r2SCAN meta-GGA run on B replacing Si at the (101) twin boundary in C54-phase TiSi₂, occupying the Si site 2.1 Å away from the GB plane, solute areal density 1/(0.80 nm²), shortest axis a, longest axis c (remark: not checked against measurements) finished: segregation energy from a substitutional site in bulk TiSi2 (negative if bound) = -0.17 eV